Within TASK, ordered Mg0.25Hg0.75Te in P-4m2 is found to have a computed minimum direct band gap of 0.605 eV. ilmenite CdSnO3 in R-3 (-2.4% uniaxial strain along [1-100]) was studied in DFT-PBEsol, where its computed band gap Eg equals 1.12 eV. As measured, unstrained CdSnO3 (ilmenite, R-3) has a band gap of 3.07 eV. NaGaPH in P63mc was studied in DFT-PBEsol, where its lowest q = 0 optical phonon frequency ν_opt (minus sign if imaginary) equals 58.16 1/cm, its strong-absorption edge at α = 10 × 10⁴ cm⁻¹ equals 2.776 eV, its optical reflectivity at a wavelength of 589 nm equals 27.78 %, its refractive index n (λ = 589 nm) equals 3.229, its 589 nm extinction coefficient equals 0.007 and its refractive index n (λ = 193 nm) equals 1.749. Ta6TiV3Ag2 in I4mm was studied in MACE-MPA-0 (machine-learned potential) (remark: doubtful: it relaxed to a cell whose proportions differ from the given one's by over 8%; without LO-TO splitting), where its top zone-centre optical mode equals 216 1/cm. Within DFT-PBEsol, hcp Cu (+4.5% biaxial strain in (0001), no Poisson relaxation) is found to have a density of states within about 0.2 eV of the Fermi energy of 0.333 states/eV per atom, a mean carrier speed at the Fermi energy of 9.488 10⁵ m/s, an energy relative to the unstrained structure of 46.71 meV/atom and an average of the two in-plane principal stresses (tension taken as positive) of 13.18 GPa. L12 TiPt3 in Pm-3m (+1% uniaxial strain along [001], other dimensions held) was studied in DFT-HSE06, where its computed band gap Eg equals 0.00 eV. Mo5Nb2 in C2/m ((001) in-plane biaxial strain of +1.5%) was studied in DFT-r2SCAN, where its first-shell Mo bond distance (max.) equals 2.827 Å and its lattice strain perpendicular to the (001) planes equals -1.114 %. AlTa5 in Cmmm (+2.25% [010] uniaxial strain) was studied in r2SCAN-L, where its computed band gap Eg equals 0.00 eV. MoWNbS6 in P3m1 (-3% [11-20] uniaxial strain) was studied in HSE06+D3(BJ), where its computed band gap Eg equals 0.00 eV. Al3B4P5As2 in Imm2 was studied in DFT-r2SCAN, where its a-axis lattice constant equals 3.489 Å, its b lattice parameter equals 3.501 Å, its unit cell dimension c equals 36.07 Å, its volumetric mass density equals 3.233 g cm⁻³ and its mean nearest-neighbor separation equals 2.150 Å. Sn7Ge5C2 in Cm was studied in DFT-r2SCAN, where its average of the 4 shortest interatomic distances from the C site equals 2.189 Å. Within DFT (LDA), IrTi4Al5 in P4/mmm is found to have a density of states within about 0.2 eV of the Fermi energy of 0.817 states/eV per atom. Within B1WC, ZrAs2O6F2 in P-3m1 is found to have a computed band gap Eg of 5.62 eV. Within DFT-PBEsol, CoAu4Ni2Cu in P4mm is found to have a C13 of 176.2 GPa, a C33 of 201.6 GPa, a C44 of 94.27 GPa, a largest atomic spin magnetic moment of 1.800 μ_B, a Hill-averaged Poisson ratio of 0.383 and a polycrystalline longitudinal sound velocity of 4.043 km s⁻¹. PdLaSi2 in Cmcm was studied in SG4, where its computed band gap Eg equals 0.00 eV. Within LC-ωPBE, 6H-Ta2Ba4O9 in P6_3/m (at 8 gigapascals) is found to have a computed minimum direct band gap of 11.28 eV. NiCo4 in Immm ((100) in-plane biaxial strain of +1%) was studied in DFT-PBEsol, where its density of states within about 0.2 eV of the Fermi energy equals 1.115 states/eV per atom, its spin polarisation of the electronic states near the Fermi level equals -73.01 %, its largest atomic spin magnetic moment equals 1.642 μ_B and its average of the two in-plane principal stresses (tension taken as positive) equals 4.507 GPa. Within DFT-r2SCAN, CaIrO3-type Ga2O3 (in the Mn2O3 lattice) is found to have a computed band gap Eg of 1.77 eV. Experiment gives unstrained Ga2O3 (C2/m) a band gap of 4.9 eV (direct). CuNiNb6 in Pm-3 was studied in DFT-PBEsol (remark: without LO-TO splitting), where its top zone-centre optical mode equals 258 1/cm. WTl6O12 in R-3 (in the Bi6WO12 lattice) was studied in DFT-r2SCAN, where its computed band gap Eg equals 0.32 eV. α-SrSiO3 in C2/c (+2.4% [010] uniaxial strain) was studied in DFT-r2SCAN, where its energy relative to the unstrained structure equals 2.019 meV/atom and its applied uniaxial stress (σ > 0 for tension) equals 1.965 GPa. Within DFT-r2SCAN, Ta2TiCr2C5 in R3m is found to have a magnetic moment of 0.46 Bohr magnetons per atom. Within DFT-PBEsol, Cu5NiIr2 in C2/m is found to have a volumetric mass density of 12.90 g cm⁻³, a mean nearest-neighbor separation of 2.508 Å, an a-axis lattice constant of 5.297 Å, a b lattice parameter of 8.635 Å, a unit cell dimension c of 5.016 Å and an angle β between the conventional lattice vectors a and c of 121.4 °. Sc2Ni2Zn in Immm was studied in DFT-r2SCAN, where its mean atomic volume equals 15.7 Å³/atom.